1. Mo(NMe2)4 adsorbed on dried amorphous SiO2, with strained, exposed Si and 1.4 free OH per nm², molecular adsorption, coverage 0.69 nm⁻²: ωB97M-V//r²SCAN+rVV10 (remark: the same calculation in r2SCAN+rVV10 missed its lab check; its spin isn't that in which it was relaxed; not fully relaxed; one small patch, and a learned potential made the glass; the surface is metastable, as it has a lower form; at best metastable, as a reacted form is lower in r2SCAN+rVV10) adsorption energy (negative if bound) -2.34 eV